First-principles data

Calculations on a W$_{i}$ center in orthorhombic Ta$_3$N$_5$ with r²SCAN (remark: this charge state isn't settled) yield a distance from the W atom to its nearest neighbour, N (charge +4) of 2.14 Å.
With dielectric-dependent range-separated hybrid r2SCAN, we obtain for freestanding 1T-SnSe$_2$ monolayer with one Bi adatom (remark: depends on the cell's size; such values missed their lab check) a transition level above valence band (0/-1) of 2.52 eV, a transition level below conduction band (0/-1) of -0.16 eV and a transition level relative to the vacuum level (0/-1) of -4.52 eV.
With B2GP-PLYP-D3(BJ)//ωB97X-D3(BJ), we obtain for the gas-phase ion-pair formation e⁻ + GeEtCl3 → GeEtCl2⁺ + Cl⁻ + e⁻ (remark: not checked against measurements) a thermochemical threshold energy at 0 K of 7.99 eV.
Calculations on the reaction C3H9Si* + H2O → C3H10OSi + H* at a full inhibitor layer of (dimethylamino)trimethylsilane (bound by SiMe3(NMe2) + H* → SiC3H9* + C2H7N; 3.0 per nm²) on hydroxylated m-ZrO$_2$(-111) with 4.5 × 10¹⁴ bridging OH/cm² (1.33 nm² of surface per supercell) with r2SCAN+rVV10 yield a length of the new H-O bond in the product of 0.96 Å.
Calculations on an O atom (bonded to 1 Ga and 2 Zn; to 1 Ga and 3 Zn without the defect; 1.61 Å from the defect) at interstitial H (charge +1; as a hydroxyl; nearest metals Zn at 2.2 Å, Zn at 2.4 Å, Zn at 2.5 Å, Ga at 2.5 Å and In at 2.7 Å) in amorphous oxide with a metal composition of In:Ga:Zn = 1:1:2 with LAK on r2SCAN geometries (remark: such values missed their lab check; a learned potential made the glass) yield a quadrupole coupling C_Q of ¹⁷O of 3.86 MHz.
Calculations on an Ir$_{i}$ center in 4H-SiC (most stable configuration of each charge state) with DD-r2SCAN (remark: not checked against measurements) yield a relaxation volume (charge 0) of 21.2 Å³, a slope of the formation energy with tensile biaxial strain in the (001) plane (charge 0) of -621 meV/%, a slope of the formation energy with tensile strain under uniaxial stress along [100] (charge 0, minimum over orientations) of -283 meV/% and a slope of the formation energy with tensile strain under uniaxial stress along [100] (charge 0, maximum over orientations) of -196 meV/%.
With PBE0-D3(BJ)//ωB97X-D3(BJ), we obtain for the gas-phase dissociative ionization e⁻ + MoCl2(CO)3 → MoCl(CO)3 + Cl⁺ + 2 e⁻ (remark: not checked against measurements; a ground state's spin is unsure) a thermochemical threshold energy at 0 K of 16.02 eV.
Calculations on Sc on Al's site in ScAl in Pm-3m with r2SCAN + dilute-defect thermodynamics with r2SCAN vibrations (remark: not checked against measurements) yield a log10 of the equilibrium concentration per lattice site at 400 °C (stoichiometric crystal) of -6.1, a log10 of the equilibrium concentration per lattice site at 400 °C (0.2 at.% excess Al) of -9.8 and a log10 of the equilibrium concentration per lattice site at 400 °C (0.2 at.% excess Sc) of -2.7.